With PBEsol, we obtain for PdPt4V5 (P4/mmm, #123) an E_f of -0.5 eV per atom. With mTASK, we obtain for a nitrogen-on-oxygen substitution (next to 1 H and 1 P) in ferroelectric RbH2PO4 (Fdd2, #43) (1 in 16) a total spin magnetic moment of the cell of 0.998 μ_B and a maximum spin magnetic moment on a single atom of 0.657 μ_B. Calculations on Mo substituting for Co in fluorite-type CoSi2 (Fm-3m) (1 in 8) with LDA (remark: doubtful: it includes the strain energy of another functional's geometry) yield an energy of substitution of 2.4 eV. With r²SCAN, we obtain for a neutral Au vacancy in ZrAuGa2 (P4/mmm) (32-atom cell) an average outward displacement of the defect's nearest neighbors of -0.046 Å and a maximum displacement of a host atom from its unrelaxed position of 0.066 Å. With r²SCAN, we obtain for a neutral As-on-Co antisite in YHfCoAs2 (P63mc) (30-atom cell, from the pure elements) a ΔE_f of 2.3 eV. With r²SCAN+rVV10, we obtain for a copper-on-iron substitution in Fe4CaSr3O12 (P4/mmm, #123) (1 in 8) (remark: doubtful: it includes the strain energy of another functional's geometry) an energy of substitution of 3.0 eV. With MACE-MPA-0 (machine-learned potential), we obtain for Al10GaInSb2As10 (Fmm2, #42) an E_f of -0.4 eV per atom. With HSE06, we obtain for the (110) surface of Tl2Cu2SnSe4 (Fmm2) (16.0 Å film) (remark: doubtful: the cells may differ in a second way, such as a distortion that only some of them made, so their differences needn't come from the stated change) a computed lowest direct bandgap of 1.511 eV. With PBEsol, we obtain for Ni2W3N (P4_132, #213) a near-Fermi-level density of states (DOS, window half-width ≈ 0.4 eV) of 0.573 states/eV per atom. Calculations on Ti2Ta3C5 (R-3m, #166) with r²SCAN+SOC yield a near-Fermi-level density of states (DOS, window half-width ≈ 0.4 eV) of 0.279 states/eV per atom. Calculations on AlFe5Ti4 (P4/mmm, #123) with r²SCAN yield an a of 2.924 Å, a unit-cell edge length c of 14.54 Å, a D_calc of 6.648 g/cc, an average nearest-neighbor distance ⟨d_NN⟩ of 2.506 Å and a shortest interatomic distance of 2.484 Å. Calculations on a neutral Zr vacancy (12-fold site) in Zr6FeZn (C2/m) (32-atom cell) with HSE06 (remark: doubtful: the cells may be in different spin or electronic states, so their differences needn't come from the stated change) yield a near-Fermi-level density of states (DOS, window half-width ≈ 0.4 eV) of 0.762 states/eV per atom, a spin polarisation of the electronic states near the Fermi level of -3.92 %, a total spin magnetic moment of the cell of 5.524 μ_B and a maximum spin magnetic moment on a single atom of 2.957 μ_B.